First-principles data

compound, system, functional, remark, "classical electron trapping barrier from configuration-coordinate potential energy curves, defect charge +1 before capture [eV]"
α-quartz SiO2, "H interstitial neighboring C at the Si position, spin-polarized, total moment 0 μB at charge state +1 and 1 μB at charge state 0, not the lowest-energy structure but a metastable one at charge state +1", r2SCAN, "it has rearranged away from the named sites; one charge is never the lowest (negative U); one vibration describes it poorly; from an extrapolated curve; such barriers missed their lab check, and real ones can be far lower", 0.18